DFT results

TaWMo$_3$ (space group I4mm); SevenNet-0 (machine-learned potential); min. optical phonon freq. at Γ (imag. as negative) 65.58 cm^-1
WVSi$_4$ (space group P4/nmm); PET-OMat-S (machine-learned potential); min. optical phonon freq. at Γ (imag. as negative) 97.04 cm^-1
LiSr$_2$CuO$_4$ (space group P4/mmm); HSE03+SOC; min. optical phonon freq. at Γ (imag. as negative) 105.9 cm^-1
CsAuMgTe2 (space group Cmme), +3% biaxial strain in the (010) plane, other dimensions held; SevenNet-0 (machine-learned potential); min. optical phonon freq. at Γ (imag. as negative) -29.66 cm^-1
calcium dicarbide-III (space group C2/m); r2SCAN+D3(BJ)-ATM; min. optical phonon freq. at Γ (imag. as negative) 97.02 cm^-1; direction-averaged optical dielectric constant 3.693; static refractive index n(0) averaged over directions 1.922 [experimental value: CaC2 (I4/mmm): refractive index 1.75]
Mg$_2$PbGePAs$_3$ (space group P1); DFT (PBEsol); min. optical phonon freq. at Γ (imag. as negative) 53.32 cm^-1
ScGa2Al2N5 (space group R3m), +1% biaxial strain in the (0001) plane, other dimensions held; PET-OMat-S (machine-learned potential); min. optical phonon freq. at Γ (imag. as negative) 76.09 cm^-1
C40 niobium disilicide; HSE06 hybrid DFT; min. optical phonon freq. at Γ (imag. as negative) 149.2 cm^-1
FePt$_2$Ni (space group P4/mmm), under biaxial strain of +0.5% in the (001) plane; r2SCAN meta-GGA; min. optical phonon freq. at Γ (imag. as negative) 102.3 cm^-1
TiPtHg (space group P4/nmm); HSE06 hybrid DFT; min. optical phonon freq. at Γ (imag. as negative) 45.75 cm^-1
Mg$_2$Sc$_2$Pt$_3$ (space group R-3m); DFT (PBEsol); min. optical phonon freq. at Γ (imag. as negative) 68.32 cm^-1; ρ$_{ab}$ (phonon-limited, 300 K) 13.88 μΩ·cm; c-axis electron-phonon resistivity at 300 K 18.47 μΩ·cm; λ$_{ep}$ 0.217; electron mean free path at 300 K 10.71 nm
K2SnGeBr6 (space group R3); MACE-MPA-0+D3(BJ) (machine-learned potential); min. optical phonon freq. at Γ (imag. as negative) 25.08 cm^-1
Rb$_2$NaGaI$_4$ (space group P2/m), pressurized to 2 GPa; DFT (PBEsol); min. optical phonon freq. at Γ (imag. as negative) 21.94 cm^-1; direction-averaged optical dielectric constant 4.156; static refractive index n(0) averaged over directions 2.039
CuSnBi (space group F-43m); HSE06 hybrid DFT; min. optical phonon freq. at Γ (imag. as negative) 61.31 cm^-1
rhombohedral germanium(II) telluride, uniaxial [1-100] strain of +0.5%; MACE-MPA-0 (machine-learned potential); min. optical phonon freq. at Γ (imag. as negative) 106.0 cm^-1
ScCoFeGe$_2$ (space group I-4m2), (001) plane strained biaxially by -2.25%, remaining dimensions unchanged; r2SCAN meta-GGA; min. optical phonon freq. at Γ (imag. as negative) 153.0 cm^-1